Computed values

monoclinic ZrO2 in P21/c, Sc on Zr's site, net spin 1 μB at charge 0 and 0 μB at charge -1 / HSE06 (remark: the same atoms are lower as another defect; such values missed their lab check) / ħΩ (charge 0, 0/-1 configuration coordinate) 35 meV / reorganization energy in charge state -1, from the optimized geometry of charge state 0 1.29 eV / S (q = -1, from the q = 0 geometry) 29 / ħΩ (charge -1, 0/-1 configuration coordinate) 39 meV / photoluminescence linewidth at 0 K for recombination of a conduction-band electron with the defect in charge state 0 0.59 eV
antiferrodistortive SrTiO3, substitutional Zn on the Ti site, total spin moment of 0 μB in the 0 charge state and 1 μB in the -1 charge state / HISS (remark: one charge is never the lowest (negative U); one vibration describes it poorly; depends on the cell's size; may include a distortion of the host itself; such values missed their lab check) / ħΩ (charge 0, 0/-1 configuration coordinate) 68 meV / ħΩ (charge -1, 0/-1 configuration coordinate) 28 meV